First-principles data

r²SCAN predicts that CuWO3F2 (space group P21/m) has a maximum local spin moment of 0.757 μ_B.
MVS gives monoclinic Mg4NiO5 (magnesium nickel oxide) (space group C2/m) a maximum local spin moment of 1.662 μ_B.